DFT results

At the r2SCAN+rVV10 level, a film of cubic CsBr(110) on orthorhombic SrN$_{6}$(011) shows a work of separation W$_{sep}$ of 0.455 J/m^2, a shortest interatomic distance across the interface of 3.11 Å and an interface dipole (ID) of -1.30 eV.
At the r2SCAN+rVV10 level, a film of Fe2P-type Pd$_{2}$Si(10-10) on tetragonal BaSe$_{3}$(100) (remark: this method failed a lab check: work of separation) shows a work of separation W$_{sep}$ of 1.41 J/m^2.
According to r2SCAN+rVV10, a film of tetragonal Ta$_{2}$B(001) on tetragonal Ba$_{3}$TiS$_{5}$(001) (remark: this method failed a lab check: work of separation) has a work of separation W$_{sep}$ of 1.63 J/m^2.
According to r2SCAN+rVV10, Fm-3m Ag(111) on Fd-3m Bi2Ru2O7(111) has a work of separation W$_{sep}$ of 1.29 J/m^2 and a shortest interatomic distance across the interface of 2.27 Å.
At the r2SCAN+rVV10 level, a film of cubic CoSi(100) on orthorhombic GeAsSe(001) (remark: this method failed a lab check: work of separation) shows a work of separation W$_{sep}$ of 0.769 J/m^2.
According to r2SCAN+rVV10, a film of cubic Laves phase LuIr$_{2}$(100) on tetragonal Cu$_{2}$HgGeS$_{4}$(001) (remark: this method failed a lab check: work of separation) has a work of separation W$_{sep}$ of 2.49 J/m^2.
At the r2SCAN+rVV10 level, Fm-3m Au(111) on I41/a CaWO4(112) (remark: this method failed a lab check: work of separation) shows a work of separation W$_{sep}$ of 0.491 J/m^2.
At the r2SCAN+rVV10 level, a film of orthorhombic FeAl$_{6}$(111) on TaN(10-11) (P-62m) shows a work of separation W$_{sep}$ of 2.48 J/m^2, a shortest interatomic distance across the interface of 1.83 Å and a work function of the film minus that of the substrate of 0.254 eV.
According to r2SCAN+rVV10, a film of trigonal BaMg$_{2}$Bi$_{2}$(0001) on orthorhombic CsO(010), lattice match 2 has a work of separation W$_{sep}$ of 0.790 J/m^2, a shortest interatomic distance across the interface of 1.99 Å and an interface dipole (ID) of 2.26 eV.
At the r2SCAN+rVV10 level, a film of hexagonal Re(0001) on cubic ZrO$_{2}$(111) (remark: this method failed a lab check: work of separation) shows a work of separation W$_{sep}$ of 1.51 J/m^2.
According to r2SCAN+rVV10, a film of cubic CaTe(100) on orthorhombic Cd$_{2}$GeAs$_{4}$(001) has a work of separation W$_{sep}$ of 0.366 J/m^2, a shortest interatomic distance across the interface of 3.01 Å and an interface dipole (ID) of -0.725 eV.
At the r2SCAN+rVV10 level, a film of trigonal Pr$_{2}$O$_{3}$(0001) on TiO$_{2}$(110) (P4$_{2}$/mnm) shows a work of separation W$_{sep}$ of 1.71 J/m^2, a shortest interatomic distance across the interface of 1.77 Å and an interface dipole (ID) of -0.851 eV.
According to r2SCAN+rVV10, a film of cubic Fe(110) on body-centered cubic Li(110) has a work of separation W$_{sep}$ of 2.25 J/m^2, a shortest interatomic distance across the interface of 2.50 Å and a work function of the film minus that of the substrate of 1.77 eV.
According to r2SCAN+rVV10, a film of trigonal Sb$_{2}$Te(0001) on fcc Ni(111) has a work of separation W$_{sep}$ of 1.82 J/m^2, a shortest interatomic distance across the interface of 2.56 Å and a work function of the film minus that of the substrate of -0.839 eV.
According to r2SCAN+rVV10, a film of orthorhombic Hf$_{3}$AlN(001) on cubic CdS(110) (remark: this method failed a lab check: work of separation) has a work of separation W$_{sep}$ of 2.17 J/m^2.
According to r2SCAN+rVV10, a film of cubic NbN(100) on cubic SrN$_{2}$O$_{6}$(100) (remark: this method failed a lab check: work of separation) has a work of separation W$_{sep}$ of 1.93 J/m^2.
According to r2SCAN+rVV10, a film of orthorhombic Ni$_{2}$Si(001) on B1 MgO(100) (remark: this method failed a lab check: work of separation) has a work of separation W$_{sep}$ of 1.13 J/m^2.
According to r2SCAN+rVV10, a film of orthorhombic NiSi(001) on cubic BaSe(100) (remark: this method failed a lab check: work of separation) has a work of separation W$_{sep}$ of 0.892 J/m^2.
According to r2SCAN+rVV10, a film of hexagonal CuS(0001) on orthorhombic TiSi(001) has a work of separation W$_{sep}$ of 2.50 J/m^2 and a shortest interatomic distance across the interface of 2.26 Å.
According to r2SCAN+rVV10, a film of orthorhombic Rb$_{2}$Se$_{3}$(110) on cubic Ge(111) has a work of separation W$_{sep}$ of 0.664 J/m^2, a shortest interatomic distance across the interface of 2.48 Å and an interface dipole (ID) of -1.62 eV.
At the r2SCAN+rVV10 level, I4/mmm ZrH2(101) on P63/mmc Mg(0001) shows a work of separation W$_{sep}$ of 1.48 J/m^2, a shortest interatomic distance across the interface of 2.08 Å and a work function of the film minus that of the substrate of -0.124 eV.
At the r2SCAN+rVV10 level, a film of cubic PbTe(100) on cubic Rb$_{3}$AuO(110) shows a work of separation W$_{sep}$ of 0.296 J/m^2, a shortest interatomic distance across the interface of 3.52 Å and an interface dipole (ID) of 2.03 eV.
At the r2SCAN+rVV10 level, Co(0001) on ZrSiO$_{4}$(101) (remark: this method failed a lab check: a work of adhesion's change between two substrates) shows a work of separation W$_{sep}$ of 1.34 J/m^2, a work of adhesion (capped at twice the metal surface energy) of 1.34 J/m^2 and a wetting angle θ of 118 degrees.
According to r2SCAN+rVV10, a film of α-W(100) on cubic YN(100) (remark: this method failed a lab check: work of separation) has a work of separation W$_{sep}$ of 2.51 J/m^2.